Calculated properties

crystal	symmetry	theory	elastic Debye temperature [K]
CaYCu2Ga	Imm2, no. 44	r2SCAN	301.5